crystal & space group & theory & calculated minimum direct energy gap [eV] \\
\hline
Cl₈Fe₂Rb₃ & Amm2 & r2SCAN+U+rVV10 & 2.02 \\
KCuSe & P63/mmc & HSE06 hybrid DFT & 1.31 \\